DFT results

| Compound | System | Method | Remark | log₁₀ of the desorption rate coefficient in s⁻¹ at 200 °C | log₁₀ of the desorption rate coefficient in s⁻¹ at 300 °C | log₁₀ of the desorption rate coefficient in s⁻¹ at 400 °C |
|---|---|---|---|---|---|---|
| MoO2Cl on Mo(321) | - | detailed balance with unit sticking on r2SCAN+rVV10//rev-vdW-DF2 | the same calculation in rev-vdW-DF2 missed its lab check on binding energies | -56.1 | -43.0 | -33.8 |
| WO3 on W(110) | - | detailed balance with unit sticking on RPBE//rev-vdW-DF2 | the same calculation in rev-vdW-DF2 missed its lab check on binding energies | -33.4 | -24.6 | -18.4 |
| adsorbed SiH2Br2 on the Mo–Si-terminated t-MoSi2(110) surface (t = tetragonal) | - | detailed balance with unit sticking on r2SCAN+rVV10//rev-vdW-DF2 | the same calculation in rev-vdW-DF2 missed its lab check on binding energies; a pose with a barely broken bond is lower; some starts fell apart, so it may be short-lived | -4.6 | -0.9 | 1.6 |
| CH3CH2CH2CH3 on Rh(211) | - | detailed balance with unit sticking on r2SCAN+rVV10//rev-vdW-DF2 | the same calculation in rev-vdW-DF2 missed its lab check on binding energies; the slab's lower magnetic state isn't used | 6.7 | 8.2 | 9.2 |
| Co(tmeda)Cl2 adsorbed on Al/Co-terminated CoAl(110) | tmeda: tetramethylethylenediamine | detailed balance with unit sticking on optB88-vdW//rev-vdW-DF2 | the same calculation in rev-vdW-DF2 missed its lab check on binding energies; some starts fell apart, so it may be short-lived | -2.1 | 1.5 | 4.0 |
| F adatom on Al-terminated Al3Ta(110) | - | detailed balance with unit sticking on rev-vdW-DF2 | this method missed its lab check on binding energies | -44.4 | -34.1 | -26.9 |
| IrO3 adsorbed on Ir(211) | - | detailed balance with unit sticking on RPBE//rev-vdW-DF2 | the same calculation in rev-vdW-DF2 missed its lab check on binding energies | -12.9 | -7.5 | -3.8 |
| adsorbed SiCl3CH2CHCH2 on the Si-terminated (011) facet of PtSi (axes chosen so that b < a < c) | - | detailed balance with unit sticking on optB88-vdW//rev-vdW-DF2 | the same calculation in rev-vdW-DF2 missed its lab check on binding energies | 0.5 | 3.8 | 6.0 |